DFT results

formula & symmetry & system & method & remark & result \\
\hline
tetragonal CZn$_2$ & P4$_2$/mnm & (001) surface plane, 8.2 Å thick film & PBEsol & - & N(E) within ~0.2 eV of E$_F$ 0.225 states/eV per atom \\
TaWC & P3m1 & - & r2SCAN & - & N(E) within ~0.2 eV of E$_F$ 0.318 states/eV per atom; mean Fermi velocity ⟨v$_F$⟩ 6.974 10⁵ m/s \\
Si$_2$TiZr & - & (100) film, thickness ≈ 8 Å, indices referred to the ordered cell & r2SCAN & - & N(E) within ~0.2 eV of E$_F$ 0.505 states/eV per atom \\
beta-Co & - & (111) surface plane, 16.0 Å thick film & LDA (VWN) & - & N(E) within ~0.2 eV of E$_F$ 1.059 states/eV per atom; spin polarisation of the electronic states near the Fermi level -68.06 %; largest single-site spin moment (m$_{max}$) 1.703 Bohr magnetons \\
VCrH & Cm & - & LDA & - & N(E) within ~0.2 eV of E$_F$ 0.634 states/eV per atom; mean Fermi velocity ⟨v$_F$⟩ 2.744 10⁵ m/s \\
hexagonal B$_4$MgTi & P6/mmm & - & PBEsol & - & N(E) within ~0.2 eV of E$_F$ 0.137 states/eV per atom \\
orthorhombic GeIr & Pnma & - & LDA & - & N(E) within ~0.2 eV of E$_F$ 0.543 states/eV per atom \\
Ni & - & (001) film, approximately 9 Å thick, with Pd on the outermost Ni sites & PBE & - & N(E) within ~0.2 eV of E$_F$ 1.493 states/eV per atom; spin polarisation of the electronic states near the Fermi level -65.78 %; largest single-site spin moment (m$_{max}$) 0.795 Bohr magnetons \\
trigonal CCrMoN & P3m1 & (11$\bar{2}$0) surface plane, 8.4 Å thick film & PBE & doubtful & N(E) within ~0.2 eV of E$_F$ 0.536 states/eV per atom \\
MoSi2-type AlAu$_2$ & - & (110) surface plane, 9.4 Å thick film & LDA & - & N(E) within ~0.2 eV of E$_F$ 0.255 states/eV per atom \\
gamma-MoNi$_3$ & - & (100) surface plane, 8.4 Å thick film & r2SCAN & - & N(E) within ~0.2 eV of E$_F$ 0.831 states/eV per atom \\
orthorhombic CaSn & Cmcm & (010) surface plane, 16.9 Å thick film & PBEsol & - & N(E) within ~0.2 eV of E$_F$ 0.483 states/eV per atom \\
trigonal CN$_2$Nb$_2$Ti & P$\bar{3}$m1 & - & LDA & - & N(E) within ~0.2 eV of E$_F$ 0.431 states/eV per atom \\
monoclinic Mo$_5$Ti & P2/m & (100) surface plane, 10.9 Å thick film & PBE & - & N(E) within ~0.2 eV of E$_F$ 0.885 states/eV per atom \\
FeB-type SiTi & - & (001) surface plane, 9.9 Å thick film & PBEsol & - & N(E) within ~0.2 eV of E$_F$ 0.843 states/eV per atom \\
Co2NiSi6 & I4/mmm & (100) surface, 5.6 Å film & r2SCAN+rVV10 & doubtful: the cells may differ in a second way, such as a distortion that only some of them made, so their differences needn't come from the stated change & N(E) within ~0.2 eV of E$_F$ 0.403 states/eV per atom \\
khatyrkite (Al$_2$Cu) & - & (100) surface plane, 12.2 Å thick film & r2SCAN & - & N(E) within ~0.2 eV of E$_F$ 0.376 states/eV per atom \\
monoclinic HfN$_2$Nb & C2/m & - & PBE & - & N(E) within ~0.2 eV of E$_F$ 0.344 states/eV per atom \\
cubic NaPb$_3$ & Pm$\bar{3}$m & - & PBEsol & - & N(E) within ~0.2 eV of E$_F$ 0.505 states/eV per atom \\
monoclinic S$_4$SbV & P2/m & - & LDA & doubtful & N(E) within ~0.2 eV of E$_F$ 0.395 states/eV per atom \\
orthorhombic Ge$_2$NiPd & Pmc2$_1$ & - & PBEsol & - & N(E) within ~0.2 eV of E$_F$ 0.303 states/eV per atom \\
NiPtSi$_2$ & - & (010) film, ~12 Å thick, indexed on the ordered crystal's axes, outermost Pt replaced by Co & PBE & - & N(E) within ~0.2 eV of E$_F$ 0.439 states/eV per atom \\
rock-salt LaSe & Fm-3m & - & r2SCAN+D3(BJ) & - & N(E) within ~0.2 eV of E$_F$ 0.594 states/eV per atom; mean Fermi velocity ⟨v$_F$⟩ 6.940 10⁵ m/s \\
LaTe & - & (001) film, approximately 10 Å thick, with Y on the outermost La sites & PBE & - & N(E) within ~0.2 eV of E$_F$ 0.525 states/eV per atom \\
tetragonal In & I4/mmm & - & PBEsol+D3(BJ)+SOC & - & N(E) within ~0.2 eV of E$_F$ 0.472 states/eV per atom; mean Fermi velocity ⟨v$_F$⟩ 14.72 10⁵ m/s \\
Si3C2Ge & I-4m2 & (100) surface, 9.8 Å film & PBE+D3(BJ) & - & N(E) within ~0.2 eV of E$_F$ 0.134 states/eV per atom \\
orthorhombic GeNi$_2$Si & Pmc2$_1$ & - & PBEsol & - & N(E) within ~0.2 eV of E$_F$ 0.302 states/eV per atom \\
trigonal CHfW & P3m1 & (11$\bar{2}$0) surface plane, 6.2 Å thick film & PBE & - & N(E) within ~0.2 eV of E$_F$ 0.633 states/eV per atom \\
orthorhombic Ni$_2$Pt & Immm & (100) surface plane, 6.7 Å thick film & PBE & - & N(E) within ~0.2 eV of E$_F$ 1.592 states/eV per atom; spin polarisation of the electronic states near the Fermi level -70.48 %; largest single-site spin moment (m$_{max}$) 0.837 Bohr magnetons \\
tetragonal FeNi$_2$ & I4/mmm & (001) surface plane, 10.6 Å thick film & PBE & - & N(E) within ~0.2 eV of E$_F$ 0.910 states/eV per atom; spin polarisation of the electronic states near the Fermi level -61.61 %; largest single-site spin moment (m$_{max}$) 2.656 Bohr magnetons \\
trigonal CoFeNi & P3m1 & - & LDA & - & N(E) within ~0.2 eV of E$_F$ 1.516 states/eV per atom; mean Fermi velocity ⟨v$_F$⟩ 2.259 10⁵ m/s; spin polarisation of the electronic states near the Fermi level -30.12 %; largest single-site spin moment (m$_{max}$) 2.014 Bohr magnetons \\
NiAs-type PdSb & - & - & revPBE & - & N(E) within ~0.2 eV of E$_F$ 0.450 states/eV per atom \\